Computed values

Q: What does r2SCAN+SOC give for Ge substituting for Ga in VFe2Ga (Fm-3m) (1 in 8)?
A: The calculated gap between filled and empty levels is 0.000 eV.

Q: What does HLE16 give for Fe incorporated on the Hg sublattice in cinnabar (mercury(II) sulfide) (substituted fraction x = 1/12)?
A: The calculated gap between filled and empty levels is 0.506 eV.

Task: estimate the DFT-LDA result for S substituting for As (site 1 of 5) in In7As5Sb2 (Cm) (1 in 15).
Answer: calculated gap between filled and empty levels 0.000 eV

Q: What does r2SCAN meta-GGA give for Sn incorporated on the Sb sublattice (site 1 of 4) in Al8PAs3Sb4 (R3m) (25% Sn-doped)?
A: The calculated gap between filled and empty levels is 0.000 eV.

Task: estimate the HISS+SOC result for niobium diarsenide (C2/m).
Answer: calculated gap between filled and empty levels 0.020 eV

Task: estimate the r2SCAN+D3(BJ) result for a neutral native Sb interstitial in HfMoSb4 (Cm) (48 atoms per supercell).
Answer: calculated gap between filled and empty levels 0.000 eV

Q: What does r2SCAN meta-GGA give for Bi incorporated on the Te sublattice in Mg2CdHgTe4 (I-4) (substituted fraction x = 1/16)?
A: The calculated gap between filled and empty levels is 0.000 eV.

Task: estimate the r2SCAN-L result for a neutral vacant Ga site (site 3 of 6) in Ga8As5Sb3 (Pmm2) (32 atoms per supercell).
Answer: calculated gap between filled and empty levels 0.000 eV